{"formula": "trigonal ordered Ge₀.₂₅Si₀.₇₅", "sg": "#156", "case": "+2.4% biaxial strain in the (0001) plane", "xc": "ωB97X", "theoretical band gap [eV]": 5.14}
{"formula": "monoclinic C₃FN", "sg": "#11", "xc": "DD-r²SCANH", "theoretical band gap [eV]": 8.45}
{"formula": "trigonal BaCu₂Ga₂Sr", "sg": "#164", "xc": "LDA+SOC", "theoretical band gap [eV]": 0.00}
{"formula": "CdZn2SeS2", "sg": "Cc", "xc": "MS-B86bl", "theoretical band gap [eV]": 1.73}